{"compound": "monolayer ZrSe2 stacked on monolayer Sb2Te3", "method": "HSE06 with r2SCAN's spin-orbit shift", "calculated band gap Eg of Sb2Te3 [eV]": 0.718, "calculated band gap Eg of ZrSe2 [eV]": 1.08}
{"compound": "monolayer MgAl2Se4 stacked on monolayer HfSSe", "method": "HSE06 with r2SCAN's spin-orbit shift", "remark": "unreliable, as it has next to no gap", "calculated band gap Eg of HfSSe [eV]": 1.41, "calculated band gap Eg of MgAl2Se4 [eV]": 2.10}
{"compound": "GeBi2Te4 on HfNCl", "method": "HSE06 with r2SCAN's spin-orbit shift", "calculated band gap Eg of HfNCl [eV]": 3.37}
{"compound": "SrFI on MgPSe3", "method": "HSE06 with r2SCAN's spin-orbit shift", "calculated band gap Eg of MgPSe3 [eV]": 3.04, "calculated band gap Eg of SrFI [eV]": 5.42}
{"compound": "monolayer GeSe stacked on monolayer In2Se3-tet", "method": "HSE06 with r2SCAN's spin-orbit shift", "calculated band gap Eg of In2Se3-tet [eV]": 1.50, "calculated band gap Eg of GeSe [eV]": 1.82}
{"compound": "monolayer PtSe2 stacked on monolayer WSe2", "method": "HSE06 with r2SCAN's spin-orbit shift", "calculated band gap Eg of WSe2 [eV]": 1.72, "calculated band gap Eg of PtSe2 [eV]": 1.74}
{"compound": "BN on BiI3", "method": "HSE06 with r2SCAN's spin-orbit shift", "calculated band gap Eg of BiI3 [eV]": 2.16, "calculated band gap Eg of BN [eV]": 5.65}
{"compound": "monolayer BiClTe stacked on monolayer SnSe2", "method": "HSE06 with r2SCAN's spin-orbit shift", "calculated band gap Eg of SnSe2 [eV]": 1.45, "calculated band gap Eg of BiClTe [eV]": 1.54}
{"compound": "monolayer WTeS stacked on monolayer WTeSe", "method": "HSE06 with r2SCAN's spin-orbit shift", "calculated band gap Eg of WTeSe [eV]": 1.49, "calculated band gap Eg of WTeS [eV]": 1.65}
{"compound": "monolayer GeS stacked on monolayer MoTeS", "method": "HSE06 with r2SCAN's spin-orbit shift", "calculated band gap Eg of MoTeS [eV]": 1.49, "calculated band gap Eg of GeS [eV]": 2.38}
{"compound": "monolayer GaS stacked on monolayer ZrNI", "method": "HSE06 with r2SCAN's spin-orbit shift", "calculated band gap Eg of ZrNI [eV]": 1.17, "calculated band gap Eg of GaS [eV]": 3.30}
{"compound": "monolayer CaFI stacked on monolayer Mo0.25W0.75Se2", "method": "HSE06 with r2SCAN's spin-orbit shift", "calculated band gap Eg of Mo0.25W0.75Se2 [eV]": 1.74, "calculated band gap Eg of CaFI [eV]": 5.25}
{"compound": "monolayer PtTeS stacked on monolayer SnSb2Te4", "method": "HSE06 with r2SCAN's spin-orbit shift", "remark": "unreliable, as it has next to no gap", "calculated band gap Eg of SnSb2Te4 [eV]": 0.585, "calculated band gap Eg of PtTeS [eV]": 1.23}
{"compound": "monolayer CaFI stacked on monolayer BiITe", "method": "HSE06 with r2SCAN's spin-orbit shift", "calculated band gap Eg of BiITe [eV]": 1.17, "calculated band gap Eg of CaFI [eV]": 5.25}
{"compound": "monolayer CdCl2 stacked on monolayer CdPSe3", "method": "HSE06 with r2SCAN's spin-orbit shift", "calculated band gap Eg of CdPSe3 [eV]": 2.37, "calculated band gap Eg of CdCl2 [eV]": 5.39}
{"compound": "monolayer SnSb2Te4 stacked on monolayer MoSeTe", "method": "HSE06 with r2SCAN's spin-orbit shift", "calculated band gap Eg of MoSeTe [eV]": 1.59, "calculated band gap Eg of SnSb2Te4 [eV]": 0.585}